1. monoclinic HfO₂ (space group P2₁/c), Cu replacing Hf (Cu_Hf), net spin 1 μB at charge 0 and 2 μB at charge -1, in a metastable form at charge -1: r2SCAN (remark: the same atoms are lower as another defect; a lower electronic state was found; one vibration describes it poorly; from an extrapolated curve; such barriers missed their lab check, and real ones can be far lower) ΔE_b for e⁻ capture (Marcus), initial charge state 0 1.50 eV
2. 4H-SiC (space group P6₃mc), Tc replacing Si (Tc_Si), on the quasi-cubic site of Si, net spin 2 μB at charge +1 and 1 μB at charge 0: DD-r2SCAN (remark: such barriers missed their lab check, and real ones can be far lower) ΔE_b for e⁻ capture (Marcus), initial charge state +1 1.90 eV, classical hole-capture energy barrier from the crossing of the configuration-coordinate curves, initial charge 0 2.41 eV, E_b (Marcus), hole capture, q = 0 2.49 eV
3. diamond cubic Si (space group Fd-3m), Ni on Si's site, net spin 0 μB at charge 0 and 1 μB at charge -1: HSE06 (remark: the spin is unsure; the carrier changes its orbital on the way; such barriers missed their lab check, and real ones can be far lower) ΔE_b for e⁻ capture (Marcus), initial charge state 0 0.20 eV
4. beta-Si₃N₄, N vacancy (V_N), on the N site with 3 Si neighbours at a mean 1.74 Å, net spin 1 μB at charge 0 and 0 μB at charge -1, in a metastable form at charge 0: DD-r2SCAN (remark: such barriers missed their lab check, and real ones can be far lower) ΔE_b for e⁻ capture (Marcus), initial charge state 0 1.12 eV, classical hole-capture energy barrier from the crossing of the configuration-coordinate curves, initial charge -1 2.13 eV, E_b (Marcus), hole capture, q = -1 1.55 eV
5. α-quartz SiO₂ (space group P3₂21), Ir replacing Si (Ir_Si), net spin 1 μB at charge +2 and 0 μB at charge +1: DD-r2SCAN (remark: the carrier changes its orbital on the way; such barriers missed their lab check, and real ones can be far lower) E_b (Marcus), hole capture, q = +1 0.00 eV
6. wurtzite GaN (space group P63mc), Sr on Ga's site, net spin 2 μB at charge +1 and 1 μB at charge 0: HSE06 (remark: the carrier changes its orbital on the way; from an extrapolated curve; such barriers missed their lab check, and real ones can be far lower) E_b (Marcus), hole capture, q = 0 0.04 eV